- monoclinic lithium tin lead bromide (Li2SnPbBr6) (Pm): rev-vdW-DF2 mean atomic volume 31.3 Å3/atom